Calculated properties

Within r²SCAN, HfTaAsP [P63mc, #186] is found to have a ΔHf of -0.97 eV atom⁻¹.
Within PBEsol+SOC, CdAt2 [I-42d] (remark: doubtful: it includes the strain energy of another functional's geometry) is found to have a ΔHf of -0.29 eV atom⁻¹.
Within HSE, Ga4AlAsSb4 [R3m] (remark: doubtful: it includes the strain energy of another functional's geometry) is found to have a ΔHf of -0.28 eV atom⁻¹.
Within OFR2, Hf2Ti2CN3 [Pmmm, #47] (remark: doubtful: it includes the strain energy of another functional's geometry) is found to have a ΔHf of -1.77 eV atom⁻¹.
Within SevenNet-0 (machine-learned potential), Ni3Au2Bi [P-6m2, #187] is found to have a ΔHf of 0.12 eV atom⁻¹.
K2Na2PbO4 [C2/m] was studied in SevenNet-l3i5+D3(BJ) (machine-learned potential), where its ΔHf equals -1.35 eV atom⁻¹.
Within HSE, ZnTeO4 [P2/c, #13] is found to have a ΔHf of -1.12 eV atom⁻¹.
BaCu2O2 [I41/amd] was studied in HSE, where its ΔHf equals -1.42 eV atom⁻¹.
Within PET-MAD-S 1.6 (machine-learned potential), ordered InSi0.25Ge0.75P [Cm, #8] is found to have a ΔHf of -0.20 eV atom⁻¹.
Within MACE-MPA-0 (machine-learned potential), Zr3Sc3Ru2Pd4 [I4/mmm, #139] is found to have a ΔHf of -0.73 eV atom⁻¹.
Within MS1, ordered HfSi0.5Ge0.5O4 [I-4m2, #119] is found to have a ΔHf of -3.00 eV atom⁻¹.
Mo2GaC [R3m, #160] was studied in TPSS, where its ΔHf equals -0.18 eV atom⁻¹.
Mg2CdO3 [P4/nmm, #129] was studied in WC (remark: doubtful: it includes the strain energy of another functional's geometry), where its ΔHf equals -2.24 eV atom⁻¹.
Within PET-OMat-S (machine-learned potential), K2TlGaSe6 [Cm, #8] is found to have a ΔHf of -0.49 eV atom⁻¹.
Ba3SrTa2O9 [P-3m1, #164] was studied in r²SCAN, where its ΔHf equals -3.27 eV atom⁻¹.
β-moly disilicide [P6222, #180] was studied in GGA-PBEsol, where its ΔHf equals -0.58 eV atom⁻¹. Experiment gives MoSi2 (tetragonal, I4/mmm) a formation enthalpy of -131.8 kJ/mol (298 K).